According to PBEsol, TiW2TaC4 (space group C2/m) has a ΔH_f of -0.40 eV/atom.
According to PET-OMat-S (machine-learned potential), MnIr4CuAl2 (space group P4/mmm) has a ΔH_f of -0.50 eV/atom.
According to PBEsol, LaY3As4 (space group Cmmm) has a ΔH_f of -1.56 eV/atom.
According to PBEsol, LaY2Ni4Zn2 (space group C2/m) has a ΔH_f of -0.42 eV/atom.
According to optPBE-vdW, Mo2PdNiSi2 (space group F-43m) (remark: doubtful: it includes the strain energy of another functional's geometry) has a ΔH_f of 0.18 eV/atom.
At the HSE06 level, ordered ZnS0.125Se0.875 (space group P3m1) shows a ΔH_f of -0.87 eV/atom.
At the HSE06 level, Au3Ag4Ni2In3 (space group P3m1) shows a ΔH_f of 0.07 eV/atom.
According to HSE06+D3(BJ), zirconium molybdate (space group P-3m1) has a ΔH_f of -2.37 eV/atom.
According to MACE-MPA-0 (machine-learned potential), GaBiSe4 (space group Cmmm) has a ΔH_f of -0.06 eV/atom.
At the r2SCAN level, TiWMn4 (space group P-3m1) (remark: doubtful: a missing or small moment may come from starting with too little spin, or none) shows a ΔH_f of 0.11 eV/atom.
At the r2SCAN level, K2TaNbO6 (space group Imm2) shows a ΔH_f of -2.89 eV/atom.
At the r2SCAN level, WPO4F (space group C2/c) shows a ΔH_f of -2.15 eV/atom.
According to r2SCAN, Cr4ZnGa (space group P4/nmm) (remark: not the ground state; doubtful) has a ΔH_f of 0.11 eV/atom.
According to PET-MAD-S 1.6 (machine-learned potential), Ti2SnPtTe8 (space group P2/m) (remark: doubtful: it includes the strain energy of another functional's geometry) has a ΔH_f of -0.51 eV/atom.
At the PBEsol level, NaLi3PtO4 (space group P1) shows a ΔH_f of -1.29 eV/atom.
At the LDA level, Sc2ZrCo3 (space group P4/mmm) (remark: doubtful) shows a ΔH_f of -0.40 eV/atom.
According to PBEsol, Mg2SnSe4 (space group Fd-3m) has a ΔH_f of -0.81 eV/atom.
According to OFR2, Mg7Ga (space group P-6m2) has a ΔH_f of -0.02 eV/atom.
At the PET-OMat-S (machine-learned potential) level, InGa2Sb3N6 (space group Amm2) shows a ΔH_f of 0.41 eV/atom.
According to PET-OMat-S (machine-learned potential), VMnAl2 (space group P4/mmm) has a ΔH_f of -0.25 eV/atom.
According to TM, Ni12In2AlGa (space group I4/mmm) (remark: doubtful: it includes the strain energy of another functional's geometry) has a ΔH_f of -0.23 eV/atom.
At the PBEsol level, Ta2W3Nb2 (space group R-3m) shows a ΔH_f of -0.06 eV/atom.
According to PET-OMat-S (machine-learned potential), Rh3PtAl4 (space group R-3m) has a ΔH_f of -1.03 eV/atom.
At the PBEsol level, Ba2Pt4In3Ga (space group P-4m2) shows a ΔH_f of -0.66 eV/atom.